r²SCAN+rVV10 and r²SCAN run on Nb2Se9 (C2/c) finished: strongest infrared line wavenumber = 73 cm^-1, maximum IR mode intensity = 122 km/mol, total infrared intensity = 511 km/mol, frequency of the highest polar LO mode = 325 cm^-1
r²SCAN+rVV10 and r²SCAN run on Pb₃O₂Br₂ (Pnma, No. 62) finished: strongest infrared line wavenumber = 354 cm^-1, maximum IR mode intensity = 1130 km/mol, total infrared intensity = 3549 km/mol, frequency of the highest polar LO mode = 496 cm^-1
r²SCAN and PBEsol+U run on In₃CrS₆ (R3, No. 146) finished: strongest infrared line wavenumber = 287 cm^-1, maximum IR mode intensity = 1866 km/mol, total infrared intensity = 4812 km/mol, frequency of the highest polar LO mode = 347 cm^-1
DFT (r2SCAN) run on Sr₃Pd₂O₆ (C2/c, No. 15) finished: strongest infrared line wavenumber = 489 cm^-1, maximum IR mode intensity = 1324 km/mol, total infrared intensity = 6191 km/mol, frequency of the highest polar LO mode = 617 cm^-1